First-principles data

crystal & case & functional & remark & core-level Si 2p3/2 binding energy (from the vacuum level of the adsorbate-free surface, calibrated to one measured line) [eV] & core-level Si 2p3/2 binding-energy shift (relative to the substrate's own line) [eV] \\
\hline
Si(111), with one H on each top Si atom & surface Si atom (bonded to H and 3 Si; 0.9 Å below the adsorbate-free surface's top heavy atom) beside reacted Cl2 (split into 2 × Cl (on Si)), coverage 0.87 per nm² & HSE06 ΔSCF on r²SCAN+rVV10 geometries & other products may be lower & 104.13 & 0.07 \\
dried a-SiO$_{2}$ slab with a free OH coverage of 1.4 nm⁻² and strained Si exposed at the surface & surface Si atom (bonded to 4 O, and to N of the adsorbate; 1.5 Å below the adsorbate-free surface's top heavy atom) beside intact adsorbed HNMe2, adsorbed at a surface density of 0.69 × 10¹⁴ per cm² & HSE06 ΔSCF on r²SCAN+rVV10 geometries & its lab check passed, but had no case like this; one small patch, and a learned potential made the glass; the surface is metastable, as it has a lower form & 109.24 & 0.39 \\